monolayer ZrOI2 in the NbOI2 structure, in a form with no polar shift, on the polar form's lattice by LDA (remark: not checked against measurements; it has no polar well) => E_tot − E_tot(polar) 0.0 meV per 8-atom cell
1L NbOFCl (NbOI2 prototype) with alternating Cl and F bridges and Cl-bridged metal dimers, in a form that is antipolar, with alternate rows of cells reversed, on the polar form's lattice by r²SCAN+rVV10 (remark: not checked against measurements) => E_tot − E_tot(polar) -10.30 meV per 8-atom cell
monolayer TiOF2 in the NbOI2 structure, in a form with the cell's two metals shifted opposite ways, on the polar form's lattice by r2SCAN (remark: not checked against measurements; the polar form is unstable) => E_tot − E_tot(polar) -41.51 meV per 8-atom cell
an NbOI2-type monolayer of NbOClI (Cl above, I below), in a form with the cell's two metals shifted opposite ways, on its own relaxed lattice by r2SCAN (remark: not checked against measurements) => E_tot − E_tot(polar) 1.93 meV per 8-atom cell